First-principles data

ωB97M-V//ωB97X-D3(BJ) gives gaseous Co(SiCl3) (name: (trichlorosilyl)cobalt) (remark: a ground state's spin is unsure) a change in the cation's energy on relaxing from the neutral's geometry (the cation is rearranged) of -0.56 eV.

ωB97M-V//ωB97X-D3(BJ) predicts that gaseous NiCl2(thf) (name: dichloro(tetrahydrofuran)nickel) (remark: DFT may falsely share the charge between the ion's pieces) has a change in the cation's energy on relaxing from the neutral's geometry (the cation is in loosely held pieces) of -1.40 eV.

ωB97M-V//ωB97X-D3(BJ) predicts that gaseous AlMe(dmae) (name: (2-dimethylaminoethoxo)(methyl)aluminium) has a change in the cation's energy on relaxing from the neutral's geometry of -1.15 eV and a change in the anion's energy on relaxing from the neutral's geometry of -0.37 eV.

ωB97M-V//ωB97X-D3(BJ) predicts that gaseous Htriaz (name: 1,3-diisopropyltriazene) (remark: the ion is at best metastable) has a change in the cation's energy on relaxing from the neutral's geometry (the cation is rearranged) of -1.16 eV.